Computed values

crystal & method & result \\
\hline
interface of GaP with Ga0.625Al0.375P, (001) orientation, at the in-plane lattice constant of Ga0.625Al0.375P & HSE06+SOC & conduction band step from GaP to Ga0.625Al0.375P -0.188 eV; valence band step from Ga0.625Al0.375P to GaP 0.233 eV; computed energy gap of GaP 2.19 eV; computed energy gap of Ga0.625Al0.375P 2.24 eV \\
interface of In0.25Al0.125Ga0.625As with InP0.75As0.25, (001) orientation, at the in-plane lattice constant of InP & HSE06+SOC & conduction band step from In0.25Al0.125Ga0.625As to InP0.75As0.25 -0.0145 eV; valence band step from InP0.75As0.25 to In0.25Al0.125Ga0.625As 0.303 eV; computed energy gap of In0.25Al0.125Ga0.625As 0.805 eV; computed energy gap of InP0.75As0.25 1.09 eV \\